Simulation summary

At the DFT (r2SCAN) level, BiPt2O6 (P-31m) shows a plasma frequency of 2.31 eV, a rms Fermi velocity of 3.33 ×10⁵ m/s, a resistivity times mean free path of 33.4 ×10⁻¹⁶ Ω m², a lowest plasma frequency of 1.90 eV, a highest plasma frequency of 2.97 eV and a resistivity times mean free path along best axis of 22.4 ×10⁻¹⁶ Ω m².